We ran r2SCAN+D3(BJ) on TaWS3Se in P3m1 and found that its computed energy band gap is 0.0 eV.
When GaLiS2 in P-4m2 is calculated with rSCAN (remark: doubtful), the direction-averaged hole mass mh (harmonic mean) is 0.708 m₀.
We ran LDA on Sc4P3Se in Pm-3m and found that its computed energy band gap is 0.0 eV.
We ran SOGGA11 on VN2S6 in R3 (+2.25% equibiaxial strain in (0001)) and found that its density of states within about 0.2 eV of the Fermi energy is 0.374 states/eV per atom.
We ran r²SCAN on W2TaTi in Pmmm and found that its average volume per atom is 16 A^3/atom.
We ran rVV10 on TiHfSe2Te2 in P3m1 and found that its formation energy from the elements is -0.9 eV per atom.
We ran r²SCAN on NiAuCaGe2 in I-4m2 (remark: without LO-TO splitting) and found that its highest-frequency Γ mode without LO–TO splitting is 235 cm⁻¹.
We ran LDA on AgScSSe in Cm (-1% equibiaxial strain in (010)) and found that its computed Eg (direct) is 1.334 eV.
When spinel Ni2GeO4 (+1% equibiaxial strain in (001)) is calculated with HSE06 (remark: without LO-TO splitting), the highest-frequency Γ mode without LO–TO splitting is 761 cm⁻¹.
When Si3Ge5 in P-43m is calculated with PET-OMat-S (machine-learned potential), the formation energy from the elements is 0.0 eV per atom.
When Ba2Mg3Ge in R-3m is calculated with HSE06, the average volume per atom is 30 A^3/atom.
When Au3Sr2Si in Pmm2 is calculated with PET-OMAD-S (machine-learned potential), the bulk modulus is 58 GPa.